Computed values

Hg8Cd3VTe12 (P1) / r2SCAN+rVV10 / magnetic moment: 0.00 μB per atom